compound; symmetry; system; functional; binding energy of a single interstitial Li atom [eV]; voltage on addition of one Li atom [V]; volume change on inserting one Li atom [Å3]; difference in total cell magnetic moment (with minus without one interstitial Li atom) [μ_B]
ScHfI6; P-31m; interstitial Li; r2SCAN+rVV10; 0.89; 0.89; -1.9; 0.00